DFT results

Task: estimate the PBEsol on HSE06 geometries result for an Y–O defect pair (Y_{Al}–O_{i}) in alpha-alumina (charge +1, spin 1/2, about C1 symmetry, nucleus: O with 1 O at 1.32 Å, 2 Al at 1.90 to 2.09 Å and 1 Y at 2.44 Å, 1.32 Å from the atom with the most spin).
Answer: isotropic ¹⁷O hyperfine coupling a -10.5 MHz, axial ¹⁷O hyperfine coupling b (A∥ = a + 2b) -45.9 MHz, quadrupole coupling eQVzz/h of ¹⁷O -14.0 MHz and net spin on the atom (in its Voronoi cell) 0.250 electrons

Q: What does hybrid DFT (HSE06) give for a substitutional Pd impurity at the Mg site in rocksalt magnesium oxide (charge -1, spin 1/2, about D4h symmetry, nucleus: O with 5 Mg at 1.99 to 2.12 Å and 1 Pd at 2.24 Å, 2.24 Å from the atom with the most spin, mean of 4 alike)?
A: The isotropic ¹⁷O hyperfine coupling a is -46.0 MHz, the axial ¹⁷O hyperfine coupling b (A∥ = a + 2b) is -10.1 MHz, the quadrupole coupling eQVzz/h of ¹⁷O is -1.24 MHz, the field-gradient asymmetry η is 0.07, the net spin on the atom (in its Voronoi cell) is 0.057 electrons and the net s spin on the atom (in its PAW sphere) is 0.005 electrons.

Q: What does DD-PBE0 on HSE06 geometries give for a Ti–H defect pair (Ti_{Hf}–H_{i}) in zircon-type hafnium silicate (charge 0, spin 1/2, about C1 symmetry, nucleus: O with 1 H at 0.98 Å, 1 Si at 1.69 Å, 1 Ti at 2.28 Å and 1 Hf at 2.44 Å, 2.28 Å from the atom with the most spin)?
A: The isotropic ¹⁷O hyperfine coupling a is 2.96 MHz, the axial ¹⁷O hyperfine coupling b (A∥ = a + 2b) is -0.58 MHz, the quadrupole coupling eQVzz/h of ¹⁷O is -6.01 MHz and the net spin on the atom (in its Voronoi cell) is 0.006 electrons.

Q: What does r²SCAN on HSE06 geometries give for N on O's site next to interstitial Na in alpha-quartz SiO2 (P3221) (charge -1, spin 1/2, about C1 symmetry, nucleus: O with 2 Si at 1.59 to 1.66 Å, 1.66 Å from the atom with the most spin) (remark: this charge is never the stable one; in a test radical the isotropic part was over 25% off the all-electron value)?
A: The isotropic ¹⁷O hyperfine coupling a is -16.9 MHz and the axial ¹⁷O hyperfine coupling b (A∥ = a + 2b) is -1.96 MHz.

Task: estimate the DD-PBE0 on HSE06 geometries result for a F–P defect pair (F_{O}–P_{Si}) in zircon (ZrSiO4) (charge +1, spin 1/2, about Cs symmetry, nucleus: O with 1 Si at 1.65 Å and 2 Zr at 2.18 to 2.25 Å, 2.57 Å from the atom with the most spin) (remark: this charge is never the stable one).
Answer: isotropic ¹⁷O hyperfine coupling a -35.7 MHz, axial ¹⁷O hyperfine coupling b (A∥ = a + 2b) -9.97 MHz, quadrupole coupling eQVzz/h of ¹⁷O 3.07 MHz and net spin on the atom (in its Voronoi cell) 0.066 electrons

Task: estimate the DD-PBE0 on HSE06 geometries result for F on O's site next to F on O's site in monoclinic ZrO2 (P21/c) (charge +1, spin 1/2, on the O site with 3 Zr at a mean 2.09 Å and the O site with 3 Zr at a mean 2.09 Å, about C1 symmetry, nucleus: O with 4 Zr at 2.13 to 2.30 Å, 2.13 Å from the atom with the most spin).
Answer: isotropic ¹⁷O hyperfine coupling a 0.94 MHz, axial ¹⁷O hyperfine coupling b (A∥ = a + 2b) -7.31 MHz, quadrupole coupling eQVzz/h of ¹⁷O 0.55 MHz and net spin on the atom (in its Voronoi cell) 0.078 electrons

Q: What does PBEsol on HSE06 geometries give for Hf on Y's site next to a vacancy of O in cubic Y2O3 (Ia-3) (charge 0, spin 1/2, on the Y site with 6 O at a mean 2.28 Å, about C1 symmetry, nucleus: O with 4 Y at 2.22 to 2.29 Å, 4.28 Å from the atom with the most spin)?
A: The isotropic ¹⁷O hyperfine coupling a is -10.9 MHz, the axial ¹⁷O hyperfine coupling b (A∥ = a + 2b) is -2.47 MHz, the quadrupole coupling eQVzz/h of ¹⁷O is -0.74 MHz and the net spin on the atom (in its Voronoi cell) is 0.048 electrons.

Task: estimate the r²SCAN on HSE06 geometries result for a Mg–Ti defect pair (Mg_{Hf}–Ti_{Hf}) in HZO (No. 7) (polar orthorhombic phase, Hf and Zr in alternate (001) planes, charge -1, spin 1/2, about C1 symmetry, nucleus: O with 1 Mg at 2.10 Å, 1 Hf at 2.28 Å and 1 Zr at 2.29 Å, with the most spin) (remark: this charge is never the stable one; in a test radical the isotropic part was over 25% off the all-electron value).
Answer: isotropic ¹⁷O hyperfine coupling a -95.9 MHz and axial ¹⁷O hyperfine coupling b (A∥ = a + 2b) -119 MHz

Task: estimate the DD-PBE0 on HSE06 geometries result for a Si–Zr defect pair (Si_{Hf}–Zr_{Hf}) in monoclinic hafnium oxide (charge -1, spin 1/2, about C1 symmetry, nucleus: O with 3 Hf at 2.05 to 2.15 Å, 2.75 Å from the atom with the most spin).
Answer: isotropic ¹⁷O hyperfine coupling a -29.5 MHz, axial ¹⁷O hyperfine coupling b (A∥ = a + 2b) -2.97 MHz, quadrupole coupling eQVzz/h of ¹⁷O -0.87 MHz and net spin on the atom (in its Voronoi cell) 0.036 electrons

Task: estimate the hybrid DFT (HSE06) result for a substitutional Co impurity at the Ti site in tetragonal strontium titanate (charge 0, spin 1/2, about C1 symmetry, nucleus: O with 1 Co at 1.82 Å, 1 Ti at 2.16 Å and 4 Sr at 2.67 to 2.74 Å, 1.82 Å from the atom with the most spin) (remark: some of the distortion may be the host's own).
Answer: isotropic ¹⁷O hyperfine coupling a -7.03 MHz, axial ¹⁷O hyperfine coupling b (A∥ = a + 2b) -16.8 MHz, quadrupole coupling eQVzz/h of ¹⁷O -8.06 MHz, field-gradient asymmetry η 0.34, net spin on the atom (in its Voronoi cell) 0.037 electrons and net s spin on the atom (in its PAW sphere) 0.001 electrons

Task: estimate the r²SCAN on HSE06 geometries result for a Mg–Mo defect pair (Mg_{In}–Mo_{In}) in bixbyite indium oxide (charge +1, spin 1/2, on the In site with 6 O at a mean 2.18 Å and the In site with 6 O at a mean 2.19 Å, about C1 symmetry, nucleus: O with 1 Mo at 1.97 Å and 3 In at 2.27 to 2.36 Å, 1.97 Å from the atom with the most spin) (remark: in a test radical the isotropic part was over 25% off the all-electron value).
Answer: isotropic ¹⁷O hyperfine coupling a -7.61 MHz and axial ¹⁷O hyperfine coupling b (A∥ = a + 2b) -6.41 MHz

Task: estimate the PBEsol on HSE06 geometries result for an Ag–H defect pair (Ag_{Zn}–H_{i}) in zincite (zinc oxide) (charge +1, spin 1/2, about Cs symmetry, nucleus: O with 3 Zn at 1.94 to 2.01 Å and 1 Ag at 2.02 Å, 2.02 Å from the atom with the most spin, mean of 2 alike) (remark: sensitive to the k-mesh).
Answer: isotropic ¹⁷O hyperfine coupling a -7.27 MHz, axial ¹⁷O hyperfine coupling b (A∥ = a + 2b) -19.1 MHz, quadrupole coupling eQVzz/h of ¹⁷O -2.13 MHz and net spin on the atom (in its Voronoi cell) 0.120 electrons

Q: What does PBEsol on HSE06 geometries give for a substitutional Pd impurity at the Ge site in rutile germanium dioxide (charge -1, spin 1/2, about C2h symmetry, nucleus: O with 2 Ge at 1.80 Å and 1 Pd at 2.08 Å, 2.08 Å from the atom with the most spin, mean of 2 alike)?
A: The isotropic ¹⁷O hyperfine coupling a is -143 MHz, the axial ¹⁷O hyperfine coupling b (A∥ = a + 2b) is -16.5 MHz, the quadrupole coupling eQVzz/h of ¹⁷O is 7.59 MHz and the net spin on the atom (in its Voronoi cell) is 0.111 electrons.